DFT results

Q: What does r2SCAN give for Al4Co2Mn(01-12) in R-3m, no. 166 (a half-occupied layer of Mn termination above Al)?
A: The direction-averaged surface stress (tensile positive) is 1.7 N/m.

Q: What does r2SCAN give for the (001) surface of HoNiSi2 in Cmcm (ending in HoNiSi2 over HoNiSi2)?
A: The vacuum work function is 4.18 eV.

Task: estimate the r2SCAN+rVV10 with HSE06 band edges result for Mg on Al's site in AgAl3As2Te2 in P-4m2 (site 2f at 0.5 0.5 0.28, in the growth that favours it most) (remark: further charges may be stable).
Answer: defect formation energy with E_F halfway between the VBM and CBM 0.19 eV

Q: What does r2SCAN give for CaFe2O4-type BaLa2O4?
A: The atomic volume is 17.9 Å^3/atom.

Task: estimate the r2SCAN with HSE06 band edges result for a vacancy on the boron sublattice (VB) in AlB3Ba3O9 in R-3, no. 148.
Answer: number of unpaired electrons in the +2 charge state 1, number of unpaired electrons in the +1 charge state 0.00, number of unpaired electrons in the 0 charge state 1, number of unpaired electrons in the -1 charge state 0.00 and number of unpaired electrons in the -3 charge state 0.00

Q: What does r2SCAN give for a dilute Mn impurity in GaRhTh in P-62m, no. 189 (remark: it replaces Rh; with a chemical potential of -1.51 eV for the replaced atom)?
A: The enthalpy of solution from the pure element is 0.15 eV.

Task: estimate the r2SCAN result for half-Heusler MgPtSb(110) in F-43m, no. 216 (MgPtSb termination above MgPtSb).
Answer: direction-averaged surface stress (tensile positive) 0.6 N/m

Task: estimate the r2SCAN result for a neutral Se vacancy in CuAlSeS in I212121 (Se-rich).
Answer: defect formation energy 3.37 eV

Q: What does r2SCAN give for BaNiSn3(001) in I4mm, no. 107 (Ba termination above Sn and, on the other side, Ni termination above 2 Sn)?
A: The averaged surface energy E_surf is 0.75 J/m2 and the mean tensile surface stress averaged over in-plane directions is -0.2 N/m.

Q: What does r2SCAN give for body-centered cubic Nb(110) (Nb termination above Nb)?
A: The γ_surf is 2.21 J/m2.
In the lab, Nb (Im-3m) shows a mean surface energy of 2.1 J/m² (high temperature, near melting point).

Q: What does HSE06 give for diffusion of interstitial zirconium in bixbyite O3Y2 (net charge +4) (remark: r2SCAN's barrier changed by -0.51 eV from the smaller supercell to the larger, so it may not be converged in the cell's size; In r2SCAN a form with the displaced host atom further from the guest, or the host further rearranged, lies up to 0.5 eV below the lowest compact form)?
A: The 3D migration energy barrier E_m is 1.62 eV.

Q: What does r2SCAN give for a chemically disordered alloy of Ta0.267Mo0.733B in Cmcm, no. 63?
A: The formation enthalpy is -0.61 eV/atom.

Task: estimate the r2SCAN result for La2MgO6Ru(0001) in R-3, no. 148 (Mg termination above LaO3 and, on the other side, LaO3 termination above Ru).
Answer: averaged surface energy E_surf 1.55 J/m2 and mean tensile surface stress averaged over in-plane directions 0.7 N/m

Q: What does r2SCAN with HSE06 band edges give for a strontium atom occupying a potassium lattice site (SrK) in tetragonal BH4K?
A: The number of unpaired electrons in the +1 charge state is 0.00 and the number of unpaired electrons in the 0 charge state is 1.

Q: What does HSE06 give for hydrogen at an interstitial site (H_{i}) in normal spinel Mg2O4Ti in Fd-3m, no. 227 (remark: further charges may be stable)?
A: The transition level ε(1-/1+) measured from the VBM is 4.41 eV and the transition level ε(1-/1+) measured down from the CBM is 1.89 eV.

Task: estimate the r2SCAN with HSE06 band edges result for an antimony atom occupying a germanium lattice site (SbGe) in ordered Ge0.3125Si0.6875 in P1, no. 1 (site 1a at 0.49 0.43 0.69) (remark: further charges may be stable).
Answer: transition level ε(0/1+) measured from the VBM 1.05 eV and transition level ε(0/1+) measured down from the CBM 0.02 eV